Simulation summary

[HSE06 on r2SCAN geometries] amorphous InGaZnO4 quenched at 270 K/ps, O atom (bonded to 2 In and 1 Ga; 2.07 Å from the defect) at interstitial H (charge +1; as a hydroxyl; nearest metals In at 2.7 Å, Zn at 2.8 Å, In at 2.8 Å, In at 3.1 Å and In at 3.1 Å) (remark: such values missed their lab check; a learned potential made the glass; includes a lasting rearrangement of the glass): electric quadrupole coupling constant C_Q of the O-17 nucleus = 3.89 MHz